Simulation summary

| crystal | space group | method | ΔEf [eV/atom] |
|---|---|---|---|
| Zn5CoZr | No. 123 | r2SCAN meta-GGA | -0.13 |
| BiPbLiBr6 | No. 163 | r2SCAN+rVV10 | -1.08 |
| CuSr2F8 | No. 12 | r2SCAN meta-GGA | -2.85 |
| Cu3Ni2Mg | No. 191 | r2SCAN meta-GGA | 0.01 |
| aubertite (CuAl(SO4)2Cl·14H2O) | - | r2SCAN+U+rVV10 | -1.26 |
| Ti5ZrC6 | No. 12 | r2SCAN meta-GGA | -0.94 |
| PtWNb6 | No. 139 | r2SCAN meta-GGA | -0.17 |
| Y4SnBiN | Cmcm | r2SCAN+rVV10 | -1.18 |
| NbMg14Sb | No. 187 | r2SCAN meta-GGA | 0.02 |
| MgRhIrAl | F-43m | r2SCAN meta-GGA | -0.83 |
| InTiAg2 | No. 225 | r2SCAN meta-GGA | -0.02 |
| Zr3MnK2S8 | No. 160 | r2SCAN+rVV10 | -1.68 |
| VPd2Pt | P21/m | r2SCAN meta-GGA | -0.34 |
| In6AgMg5 | No. 71 | r2SCAN meta-GGA | -0.11 |
| Zn11CrZr | No. 12 | r2SCAN meta-GGA | -0.11 |
| RbGe2Br5 | No. 63 | r2SCAN+rVV10 | -0.93 |
| CoCu2Se4 | No. 74 | r2SCAN meta-GGA | -0.22 |
| Pt2SrGe2 | No. 129 | r2SCAN meta-GGA | -0.85 |
| EuLiO2 | No. 62 | r2SCAN meta-GGA | -2.69 |
| CaP5 | No. 11 | r2SCAN meta-GGA | -0.45 |
| Na2NpSe3 | C2/m | r2SCAN+rVV10 | -1.56 |
| Ga2CuIr2FeTi2 | No. 115 | r2SCAN meta-GGA | -0.60 |
| InAlSb2 | P-4m2 | r2SCAN+rVV10 | -0.21 |
| Sc3Zn4In2 | C2/m | r2SCAN meta-GGA | -0.44 |